DFT results

VMnIn (space group I4mm) was studied in LDA, where its formation energy from the elements equals 0.0 eV per atom.

HfSnTe₄ (space group P3m1) was studied in SevenNet-0 (machine-learned potential) (remark: doubtful: it includes the strain energy of another functional's geometry), where its formation energy from the elements equals -0.5 eV per atom.